Within r2SCAN shifted to the HSE06 gap, Ca₆N₃HI₂ (space group P-3m1, #164) is found to have a n_∞ of 2.22, a high-frequency dielectric constant ε_∞ of 4.91, a n(589 nm) of 2.34, an optical anisotropy Δn in the long-wavelength limit of 0.064, a birefringence (λ = 589 nm) of 0.086 and an Abbe number of 13.

TlAgO(SeO4) (space group C2/c) was studied in DFT-r2SCAN, where its V/N equals 14.7 Å³ per atom.

Within DFT-r2SCAN, Y₃Pd₂Ge₄ (space group C2/m, #12) is found to have a L* of 74, a color coordinate a* of 1, a CIELAB b* (+ yellow, − blue) of 0.00 and a C* value in CIELAB color space of 1.

HfPd14In (space group P4/mmm) was studied in DFT-r2SCAN, where its unscreened Drude plasma frequency ħω_p equals 4.24 eV, its smallest principal value of unscreened ħω_p equals 3.80 eV, its −ε_1/ε_2 at 633 nm equals 0.41, its solar absorptivity of the opaque material equals 34 %, its light transmittance τ_v of a 10 nm layer equals 23 % and its hyperbolic bandwidth equals 0.00 eV.